DFT results

Within r²SCAN+rVV10, the reaction Al-N + HF → Al-F + H-N of one molecule with one Al-N bond in amorphous AlN network (at one 1.86 Å bond picked as typical, with the attacked Al bonded to 4 N, and the leaving N to 4 Al at angles of 84°, 112° and 136° to the bond, in the product) (remark: a learned potential made the glass; other bonds change too; the molecule falls apart with no barrier; the attacked bond doesn't fully break) is found to have a distance from the attacked Al to the leaving N of 1.88 Å, a distance from the attacked Al to the molecule's F of 1.83 Å, a distance from the molecule's F to the transferred H of 1.94 Å and a distance from the leaving N to the transferred H of 1.03 Å.